Computed values

crystal	space group	system	theory	remark	energy of substitution [eV]
L10 CoPt	P4/mmm	Lu substituting for Pt, 1 in 16	MACE-MPA-0 (machine-learned potential)	-	-0.5
Al4 Co2 Ta1 Ti1	P4mm	Hf-on-Ta substitution, substitution level 1/4	rev-vdW-DF2	doubtful: it includes the strain energy of another functional's geometry	-0.4
Ca3 Cu4 Ga4	I-43m	Zn-on-Cu substitution, substitution level 1/16	r2SCAN+SOC	doubtful: it includes the strain energy of another functional's geometry	0.0
Ag1 Br1 Hg1 S1	Pmma	As-on-S substitution, substitution level 1/8	r2SCAN+SOC	doubtful: it includes the strain energy of another functional's geometry	1.3